Compound  Case  Functional  Shortest C-Cu contact [angstrom]  Shortest C–C interatomic distance [angstrom]  net atomic charge of the C solute from Bader analysis [e]  Δδ_n (normal expansion, relative to clean GB) [angstrom]
C at the Σ19 (331)[1-10] symmetric tilt grain boundary in fcc Cu  interstitial, 3.59 solute atoms per nm²  r2SCAN  2.05  2.53  -0.90  0.13